DFT results

[harmonic transition-state theory on r2SCAN+rVV10//rev-vdW-DF2] the reaction MoCp2Cl2* → MoCp2Cl* + Cl* on Mo(110) precovered with 9.1 NH per nm², 1.75 nm² cell (remark: the same calculation in rev-vdW-DF2 missed its lab check on clean surfaces' barriers; the layer has a lower arrangement that the search missed; the layer rearranges into a higher form than its reference, and a lower one may exist; any barrier to entering the layer is left out; may be too fast, as any rise to the separated fragments isn't counted): common logarithm of the reaction probability per surface collision from the gas phase at 300 °C, layer blocking not included = 0.0
[harmonic transition-state theory on r2SCAN+rVV10//rev-vdW-DF2] the reaction Ru(Me-amd)2(CO)2* → Ru(Me-amd)(CO)2* + Me-amd* on Ru(10-15) precovered with 11.8 H per nm², 1.69 nm² cell, Me-amd: N,N'-dimethylacetamidinate (remark: the same calculation in rev-vdW-DF2 missed its lab check on clean surfaces' barriers; the barrier may be far too high, as the path may not begin at the reactant's lowest pose; the saddle has no imaginary mode on a rigid slab; any barrier to entering the layer is left out; may be too fast, as any rise to the separated fragments isn't counted): common logarithm of the reaction probability per surface collision from the gas phase at 300 °C, layer blocking not included = 0.0
[harmonic transition-state theory on r2SCAN+rVV10//rev-vdW-DF2] reaction Rh(acac)(cod)* → Rh(cod)* + acac* on Rh(111) precovered with 10.2 Si per nm², 1.57 nm² cell, acac: acetylacetonate, cod: 1,5-cyclooctadiene (remark: the same calculation in rev-vdW-DF2 missed its lab check on clean surfaces' barriers; only an estimate, as no saddle converged; the slab's lower magnetic state isn't used; may be too fast, as any rise to the separated fragments isn't counted): log10 of the reactive uptake coefficient per gas-surface collision at T = 300 °C = 0.0
[harmonic transition-state theory on rev-vdW-DF2] reaction Ir(C2H4)2(Cp)* → Ir(C2H4)2* + (Cp)* on Ir(111) precovered with 1.9 (Cp) per nm², 1.61 nm² surface supercell (remark: this method missed its lab check on clean surfaces' barriers; the layer has a lower arrangement that the search missed; the path may rise further; any barrier to entering the layer is left out; only an estimate, as no saddle converged; may be too fast, as any rise to the separated fragments isn't counted): common logarithm of the reaction probability per surface collision from the gas phase at 300 °C, layer blocking not included = -5.0